Simulation summary

Calculations on orthorhombic tungsten molybdenum vanadium sulfide WMo2VS8 (Imm2) (sheared by +1.5% between the [001] and [010] axes) with PBE+D3(BJ) yield a DOS within ~0.4 eV of E_F of 0.235 states/eV per atom, an energy difference ΔE with respect to the unstrained lattice of 0.220 meV atom⁻¹ and a shear stress component of 0.275 GPa.
With PBE, we obtain for trigonal WTi3CN3 (P3m1) (uniaxial strain ∥ [11-20]: +0.5%) a strain averaged over the two transverse directions of -0.094 %.
With r2SCAN, we obtain for monoclinic GeSi3O8 (C2/m) an enthalpy of formation of -2.6 eV per atom.
With PBE+D3(BJ), we obtain for Sc2Sb2S3Te3 (C2/m) a bulk modulus of 34 GPa.